Simulation summary

RhHg4 (Im-3m) was studied in r2SCAN+rVV10, where its modulus of rigidity (G) equals 33 GPa and its E equals 87 GPa.

Within r2SCAN+rVV10, Cd10P2O4S9F4 (P1) is found to have a modulus of rigidity (G) of 16 GPa and an E of 43 GPa.